First-principles data

According to r2SCAN+rVV10, Ta2N3F (P21, no. 4) has a work of adhesion to Cu(001) by r2SCAN+rVV10 of 1.57 J/m², an energy of the interface with Cu(001) by r2SCAN+rVV10 of 1.83 J/m² and a wetting ratio with Cu(001) by r2SCAN+rVV10 of 0.38.

According to r2SCAN+rVV10, Ti2Ir5Ga (P4/mmm) (partner: Cu(001), face: (0 0 1)) has a work of adhesion to Cu(001) by r2SCAN+rVV10 of 4.01 J/m² and a wetting ratio with Cu(001) by r2SCAN+rVV10 of 0.98.